Calculated properties

α-cristobalite SiO2(101) surface with 4.9 single silanol groups per nm², C atom (in C3H11HfO3Si; bonded to 3 H and Si; one of 3 alike) of the adsorbed product of the step Hf-O-H* + SiMe3(NMe2) → Hf-O-SiMe3* + HNMe2 (earlier: HfCl4 binds at O-H and loses Cl as HCl, then H2O replaces the grafted group's Cl with OH, releasing HCl (three times)), 0.61 nm⁻² coverage; r²SCAN on r²SCAN+rVV10 geometries (remark: the product may have lower forms); ground-state q_Bader(C): -0.72 e; Bader charge on C in the core-hole state, including the charge of the hole: -1.39 e; ΔN_Bader of the adsorbate (core-hole state minus ground state, overestimates charge transfer): 0.07; highest minus lowest initial-state C 1s core-level shift (CLS) among like atoms: 0.29 eV